Sc7BCl12 (R3)
functional: r2SCAN
density of states effective mass for electrons: 5.3 m0
N_C (300 K): 3.1e+20 cm⁻³
CB1–CB2 separation within the CBM spin channel: 0.00 eV
hole mass: 9.1 m0
m_dh*: 5.5 m0
N_v at 300 K: 3.2e+20 cm⁻³

Cu5(NH3)4(CN)6 (P21/c)
functional: r2SCAN+rVV10
density of states effective mass for electrons: 16 m0
N_C (300 K): 1.7e+21 cm⁻³
CB1–CB2 separation within the CBM spin channel: 0.89 eV
hole mass: 3.2 m0
in-plane hole effective mass: 2.2 m0
m_dh*: 6.5 m0

K2HgSnPo4 (I-42m)
functional: r2SCAN+rVV10
density of states effective mass for electrons: 0.18 m0
N_C (300 K): 1.9e+18 cm⁻³
energy offset of the second conduction band from the first: 2.21 eV
hole mass: 0.48 m0
m_dh*: 0.92 m0
N_v at 300 K: 2.2e+19 cm⁻³

Bi2FeSnO6 (P21/c)
functional: r2SCAN+U
density of states effective mass for electrons: 2.0 m0
N_C (300 K): 6.9e+19 cm⁻³
CB1–CB2 separation within the CBM spin channel: 0.20 eV
hole mass: 19 m0
m_dh*: 15 m0
N_v at 300 K: 1.5e+21 cm⁻³

CmAsO4 (I41/a)
functional: r2SCAN
density of states effective mass for electrons: 0.49 m0
N_C (300 K): 8.7e+18 cm⁻³
CB1–CB2 separation within the CBM spin channel: 0.64 eV
hole mass: 7.0 m0
m_dh*: 13 m0
N_v at 300 K: 1.2e+21 cm⁻³

KZnPuS3 (Cmcm)
functional: r2SCAN+rVV10
density of states effective mass for electrons: 4.7 m0
N_C (300 K): 2.6e+20 cm⁻³
CB1–CB2 separation within the CBM spin channel: 0.10 eV
energy separation to the opposite-spin conduction band minimum: 1.14 eV
hole mass: 1.6 m0
m_dh*: 2.1 m0

Na3PaTi2S6 (C2/m)
functional: r2SCAN
density of states effective mass for electrons: 6.4 m0
N_C (300 K): 4.1e+20 cm⁻³
CB1–CB2 separation within the CBM spin channel: 0.06 eV
hole mass: 5.5 m0
m_dh*: 7.2 m0
N_v at 300 K: 4.9e+20 cm⁻³

MnGaTaO6 (P42nm)
functional: r2SCAN+U
density of states effective mass for electrons: 1.0 m0
N_C (300 K): 2.5e+19 cm⁻³
CB1–CB2 separation within the CBM spin channel: 0.25 eV
hole mass: 1.7 m0
m_dh*: 1.7 m0
N_v at 300 K: 5.7e+19 cm⁻³

C12H14O7 (P21)
functional: r2SCAN+rVV10
density of states effective mass for electrons: 19 m0
N_C (300 K): 2.1e+21 cm⁻³
energy offset of the second conduction band from the first: 0.00 eV
hole mass: 20 m0
m_dh*: 16 m0
N_v at 300 K: 1.6e+21 cm⁻³

Rb3Y(BO3)2 (P-3m1)
functional: r2SCAN
density of states effective mass for electrons: 0.57 m0
N_C (300 K): 1.1e+19 cm⁻³
energy offset of the second conduction band from the first: 1.95 eV
hole mass: 2.2 m0
m_dh*: 3.9 m0
N_v at 300 K: 1.9e+20 cm⁻³

La3Ga5SnO14 (P321)
functional: r2SCAN
density of states effective mass for electrons: 0.42 m0
N_C (300 K): 6.9e+18 cm⁻³
energy offset of the second conduction band from the first: 1.24 eV
hole mass: 4.5 m0
m_dh*: 7.5 m0
N_v at 300 K: 5.2e+20 cm⁻³

Ca2BiF (P21/c)
functional: r2SCAN+rVV10
density of states effective mass for electrons: 0.78 m0
N_C (300 K): 1.7e+19 cm⁻³
energy offset of the second conduction band from the first: 0.00 eV
hole mass: 0.57 m0
m_dh*: 1.3 m0
N_v at 300 K: 3.9e+19 cm⁻³

NbO(PO4) (Cc)
functional: r2SCAN
density of states effective mass for electrons: 2.2 m0
N_C (300 K): 8e+19 cm⁻³
energy offset of the second conduction band from the first: 0.21 eV
hole mass: 3.3 m0
m_dh*: 6.2 m0
N_v at 300 K: 3.9e+20 cm⁻³

Cs13Nb2In6As10 (P-1)
functional: r2SCAN+rVV10
density of states effective mass for electrons: 3.7 m0
N_C (300 K): 1.8e+20 cm⁻³
CB1–CB2 separation within the CBM spin channel: 0.17 eV
energy separation to the opposite-spin conduction band minimum: 0.19 eV
hole mass: 8.6 m0
m_dh*: 3.5 m0

C2H12Cl4N6Zn (P-1)
functional: r2SCAN+rVV10
density of states effective mass for electrons: 0.61 m0
N_C (300 K): 1.2e+19 cm⁻³
energy offset of the second conduction band from the first: 0.37 eV
hole mass: 2.8 m0
m_dh*: 7.2 m0
N_v at 300 K: 4.8e+20 cm⁻³

Tl5LaSe4 (C2/m)
functional: r2SCAN+rVV10
density of states effective mass for electrons: 0.90 m0
N_C (300 K): 2.1e+19 cm⁻³
energy offset of the second conduction band from the first: 0.86 eV
hole mass: 0.35 m0
m_dh*: 0.46 m0
N_v at 300 K: 7.8e+18 cm⁻³

RbSmCdCl6 (P-31c)
functional: r2SCAN+rVV10
density of states effective mass for electrons: 1.3 m0
N_C (300 K): 3.8e+19 cm⁻³
energy offset of the second conduction band from the first: 0.00 eV
hole mass: 14 m0
m_dh*: 14 m0
N_v at 300 K: 1.3e+21 cm⁻³

AgMg2F5 (Cmcm)
functional: r2SCAN
density of states effective mass for electrons: 0.58 m0
N_C (300 K): 1.1e+19 cm⁻³
energy offset of the second conduction band from the first: 1.11 eV
hole mass: 4.3 m0
m_dh*: 9.4 m0
N_v at 300 K: 7.3e+20 cm⁻³

Rb3NaCr2Br9 (P-3m1)
functional: r2SCAN+U+rVV10
density of states effective mass for electrons: 0.50 m0
N_C (300 K): 9e+18 cm⁻³
CB1–CB2 separation within the CBM spin channel: 0.20 eV
energy separation to the opposite-spin conduction band minimum: 2.36 eV
hole mass: 2.1 m0
m_dh*: 3.7 m0

Li4CuNpO6 (C2)
functional: r2SCAN
density of states effective mass for electrons: 10 m0
N_C (300 K): 8.3e+20 cm⁻³
CB1–CB2 separation within the CBM spin channel: 0.85 eV
hole mass: 13 m0
m_dh*: 8.9 m0
N_v at 300 K: 6.6e+20 cm⁻³

FeClF6 (P21)
functional: r2SCAN+U+rVV10
density of states effective mass for electrons: 29 m0
N_C (300 K): 3.9e+21 cm⁻³
CB1–CB2 separation within the CBM spin channel: 0.05 eV
hole mass: 16 m0
in-plane hole effective mass: 11 m0
m_dh*: 12 m0

Mg2PoS (I-42d)
functional: r2SCAN+rVV10
density of states effective mass for electrons: 0.18 m0
N_C (300 K): 1.8e+18 cm⁻³
energy offset of the second conduction band from the first: 0.55 eV
hole mass: 3.6 m0
m_dh*: 11 m0
N_v at 300 K: 8.9e+20 cm⁻³

BaGe3Se4 (Pm)
functional: r2SCAN+rVV10
density of states effective mass for electrons: 0.53 m0
N_C (300 K): 9.7e+18 cm⁻³
energy offset of the second conduction band from the first: 0.59 eV
hole mass: 1.1 m0
m_dh*: 1.0 m0
N_v at 300 K: 2.6e+19 cm⁻³

HfPN3 (C2/c)
functional: r2SCAN
density of states effective mass for electrons: 2.0 m0
N_C (300 K): 7.1e+19 cm⁻³
energy offset of the second conduction band from the first: 0.23 eV
hole mass: 1.4 m0
m_dh*: 1.7 m0
N_v at 300 K: 5.5e+19 cm⁻³

Gd4Se3S4 (C2/m)
functional: r2SCAN+rVV10
density of states effective mass for electrons: 1.7 m0
N_C (300 K): 5.8e+19 cm⁻³
CB1–CB2 separation within the CBM spin channel: 0.39 eV
hole mass: 0.79 m0
m_dh*: 2.1 m0
N_v at 300 K: 7.7e+19 cm⁻³

RbPTeO5 (P-1)
functional: r2SCAN
density of states effective mass for electrons: 3.1 m0
N_C (300 K): 1.4e+20 cm⁻³
energy offset of the second conduction band from the first: 0.35 eV
hole mass: 2.8 m0
m_dh*: 4.8 m0
N_v at 300 K: 2.6e+20 cm⁻³

C22H28I2N4Ni (P-1)
functional: r2SCAN+rVV10
density of states effective mass for electrons: 14 m0
N_C (300 K): 1.4e+21 cm⁻³
energy offset of the second conduction band from the first: 0.71 eV
m_dh*: 17 m0
N_v at 300 K: 1.8e+21 cm⁻³
splitting of the top two valence bands: 0.05 eV

C8H6N2O2 (P-1)
functional: r2SCAN+rVV10
density of states effective mass for electrons: 4.4 m0
N_C (300 K): 2.3e+20 cm⁻³
energy offset of the second conduction band from the first: 0.00 eV
hole mass: 4.7 m0
m_dh*: 5.5 m0
N_v at 300 K: 3.2e+20 cm⁻³

SrGaCmO4 (I4mm)
functional: r2SCAN
density of states effective mass for electrons: 1.0 m0
N_C (300 K): 2.6e+19 cm⁻³
CB1–CB2 separation within the CBM spin channel: 0.36 eV
hole mass: 2.4 m0
m_dh*: 5.5 m0
N_v at 300 K: 3.2e+20 cm⁻³

LaCmCl6 (P-6)
functional: r2SCAN+rVV10
density of states effective mass for electrons: 42 m0
N_C (300 K): 6.9e+21 cm⁻³
CB1–CB2 separation within the CBM spin channel: 0.00 eV
hole mass: 4.2 m0
m_dh*: 7.6 m0
N_v at 300 K: 5.2e+20 cm⁻³

SrCdAsF (P4/nmm)
functional: r2SCAN
density of states effective mass for electrons: 0.23 m0
N_C (300 K): 2.7e+18 cm⁻³
energy offset of the second conduction band from the first: 0.42 eV
hole mass: 0.53 m0
m_dh*: 3.5 m0
N_v at 300 K: 1.6e+20 cm⁻³

IrH7F12 (C2/m)
functional: r2SCAN+rVV10
density of states effective mass for electrons: 26 m0
N_C (300 K): 3.3e+21 cm⁻³
CB1–CB2 separation within the CBM spin channel: 0.24 eV
m_dh*: 23 m0
N_v at 300 K: 2.8e+21 cm⁻³
energy separation to the next valence band of the same spin: 0.52 eV